[r2SCAN+rVV10] C6H5N2NaO6 (C2): electron band mass = 16.00 m₀
[r2SCAN+rVV10] C10H18BaN2O18 (C2/m): electron band mass = 3.70 m₀
[r2SCAN] La2H4S (R-3m): electron band mass = 1.10 m₀
[r2SCAN+rVV10] cesium hydride (Pm-3m): electron band mass = 0.54 m₀
[r2SCAN] MgHgSe2O8 (C2/m): electron band mass = 0.49 m₀
[r2SCAN+U] RbNiScF6 (Imma): electron band mass = 3.50 m₀
[r2SCAN+rVV10] C19H14F3N3 (P-1): electron band mass = 8.90 m₀
[r2SCAN+rVV10] GeIr2Se5 (P2/m): electron band mass = 1.00 m₀
[r2SCAN] potassium aluminate (Pbca): electron band mass = 0.44 m₀
[r2SCAN] AlNaF5 (C2/c): electron band mass = 9.80 m₀
[r2SCAN+U] RhNiNa4O6 (C2): electron band mass = 2.50 m₀
[r2SCAN+rVV10] BiEr2K3Te6 (C2/m): electron band mass = 0.99 m₀